Simulation summary

Q: What does r2SCAN give for the (001) surface plane of YRe4Si2 (yttrium rhenium silicide) (space group P42/mnm) (d_slab = 6.2 Å)?
A: The work function is 4.68 eV.

Task: estimate the HSE06 result for the (010) surface of Ag2SbTe2Se (space group Cmc21) (10.8 Å film).
Answer: work function 4.97 eV